First-principles data

| compound | space group | system | functional | result |
|---|---|---|---|---|
| TiPdGe | F-43m | neutral Ge-on-Ti antisite, 24-atom cell | LDA | calculated width of the largest electronic gap close to E_F 0.365 eV; calculated E_LUMO − E_HOMO 0.000 eV |
| In5Ga2P2As5 | Imm2 | - | HSE06 | calculated width of the largest electronic gap close to E_F 0.877 eV; calculated E_LUMO − E_HOMO 0.877 eV |
| Ga1 Mn1 Sn1 | - | (001) film, roughly 12 Å in thickness, outermost Sn sites occupied by Ge | HSE06 | calculated energy band gap 0.00 eV |
| As1 La4 S2 Sn1 | P2/m | neutral H interstitial, simulation box of 32 atoms | HISS | mean density of states in a window of roughly ±0.4 eV centred on E_F 0.224 states/eV per atom |
| Hf1 O6 S2 Ti1 Zr2 | C2 | - | HSE06 | calculated energy band gap 2.36 eV |
| Ga3 Pt5 | Pbam | - | GAM | mean density of states in a window of roughly ±0.4 eV centred on E_F 0.345 states/eV per atom |
| Pt1 Te1 Y2(11-20) | R-3m | 10.2 Å thick | r2SCAN | mean density of states in a window of roughly ±0.2 eV centred on E_F 0.520 states/eV per atom |
| Ti4W4C5 | R3m | O substituting for C (site 2 of 3), 1 in 10 | PBEsol | mean density of states in a window of roughly ±0.4 eV centred on E_F 0.499 states/eV per atom |